Computed values

molybdenum hemicarbide [#60], substitutional Al on the Mo site (Al_Mo), chemical-potential range limited by precipitation of the pure elements or by vacancies forming spontaneously, without other compounds as competing phases / RPBE on r²SCAN geometries (remark: not checked against measurements) / solution energy of Al under Mo-rich conditions, relative to bulk Al: 0.47 eV / solution energy of Al under C-rich conditions, relative to bulk Al: 0.19 eV
AlN (amorphous), one Ne atom, most stable location in one simulation box, center-to-nearest-atom distance in undisturbed glass: 2.26 Å, shortest contact: Ne···N 2.39 Å / rev-vdW-DF2 on r²SCAN+rVV10 geometries (remark: not checked against measurements; a learned potential made the glass) / gas insertion energy E_ins (w.r.t. the free gas, negative for binding): 1.21 eV
WN [Pm3̄m, #221], gold incorporated on the nitrogen sublattice, element-rich limits at μi = μi(pure element) or where a vacancy formation energy reaches zero, other compounds neglected / PBEsol on r²SCAN geometries (remark: not checked against measurements) / solution energy of Au under W-rich conditions, relative to bulk Au: 4.34 eV / solution energy of Au under N-rich conditions, relative to bulk Au: 5.43 eV
pentatitanium trisilicide [#193], substitutional Ru on the Si site (Ru_Si) / RPBE on r²SCAN geometries (remark: not checked against measurements) / solution energy of Ru relative to bulk Ru and bulk Si: 1.68 eV
amorphous Si₃N₄ with one added Bi atom, in the 0 charge state, mean over the most stable site of each cell / DD-PBE0 on r²SCAN geometries (remark: not checked against measurements; a learned potential made the glass; the guest binds to a flaw of the glass in some cells; charge or spin leaves the guest in some cells) / E_sol (ref. free Bi atom): 1.70 eV
amorphous MgSiO₃ with one added Ru atom, charge state q = +1, electron chemical potential at midgap, average over the cells' most stable sites / r²SCAN+rVV10 on r²SCAN geometries (remark: not checked against measurements; a learned potential made the glass; the glass settled further in some cells) / formation energy with μ_Ru = E(bulk Ru): 3.49 eV / E_sol (ref. free Ru atom): -3.18 eV
RuAl [Pm-3m], Pt on Ru's site / optB86b-vdW on r²SCAN geometries (remark: not checked against measurements) / solution energy of Pt relative to bulk Pt and bulk Ru: -1.38 eV
low-k organosilicate glass (SiCOH) with a 1:1 CH3:Si ratio (Si₂₂C₂₂O₃₃H₆₆ supercell), one NH3 molecule, most stable location in one simulation box, center-to-nearest-atom distance in undisturbed glass: 2.46 Å, shortest contact: H···O 2.27 Å / r²SCAN on r²SCAN+rVV10 geometries (remark: not checked against measurements; the glass is a bond-switching model) / gas insertion energy E_ins (w.r.t. the free gas, negative for binding): -0.20 eV
hydrogenated amorphous silicon carbonitride (SiCN:H) with 39% H (modelled as Si36N22C28H54), one NH3 molecule, at one cell's lowest site, centred 2 Å from the nearest atom of the undisturbed glass, closest contact N to H 1.90 Å / r²SCAN on r²SCAN+rVV10 geometries (remark: not checked against measurements; the glass is a bond-switching model) / gas insertion energy E_ins (w.r.t. the free gas, negative for binding): -0.38 eV
Si₂N₂O (amorphous), one Ar atom, most stable location in one simulation box, center-to-nearest-atom distance in undisturbed glass: 3.21 Å, shortest contact: Ar···O 3.23 Å / rev-vdW-DF2 on r²SCAN+rVV10 geometries (remark: not checked against measurements; a learned potential made the glass) / gas insertion energy E_ins (w.r.t. the free gas, negative for binding): -0.27 eV
trimolybdenum silicide [#223], oxygen trapped by the molybdenum vacancy, O neighbouring 1 Si and 2 Mo, vacancy creation included, O from H₂O precursor giving off H₂, Mo removed to its elemental phase / r²SCAN (remark: not checked against measurements) / solution energy without ZPE correction: 3.19 eV / dissolution energy including zero-point vibrational energy: 2.96 eV
one excess Rh atom in hydrogenated a-SiN at 20 at.% H, in the 0 charge state, mean over the most stable site of each cell / HSE06 on r²SCAN geometries (remark: not checked against measurements; the glass is a bond-switching model; the glass settled further in some cells; the guest binds to a flaw of the glass in some cells) / E_sol (ref. free Rh atom): -3.11 eV
an extra Cd atom in fluorosilicate glass (SiOF) with 7% F, charge +1, Fermi level at mid-gap, mean over cells' lowest sites / PBEsol on r²SCAN geometries (remark: not checked against measurements; the glass is a bond-switching model) / formation energy with μ_Cd = E(bulk Cd): 2.02 eV / E_sol (ref. free Cd atom): 0.82 eV
amorphous Al₂O₃ with one added Mo atom, charge state q = +3, electron chemical potential at midgap, average over the cells' most stable sites / DD-PBE0 on r²SCAN geometries (remark: not checked against measurements; a learned potential made the glass; the glass settled further in some cells) / E_sol (ref. free Mo atom): -4.59 eV
Al₂SiO₅ (amorphous), one He atom, most stable location in one simulation box, center-to-nearest-atom distance in undisturbed glass: 2.62 Å, shortest contact: He···O 2.64 Å / r²SCAN+rVV10 (remark: not checked against measurements; a learned potential made the glass) / gas insertion energy E_ins (w.r.t. the free gas, negative for binding): 0.02 eV / change in zero-point energy on dissolution: 0.03 eV
iridium monosilicide [#62], O interstitial (Oᵢ), lowest-energy site, O coordinated by 1 Si and 3 Ir, O from H₂O with H₂ as by-product / r²SCAN (remark: not checked against measurements) / solution energy without ZPE correction: 2.57 eV / dissolution energy including zero-point vibrational energy: 2.37 eV